Computed values

Crystal, Symmetry, Functional, Average distance from the As site to its 8 nearest neighbors [Å]
As2 Cl1 In1 Se4, C2/m, PBEsol, 2.942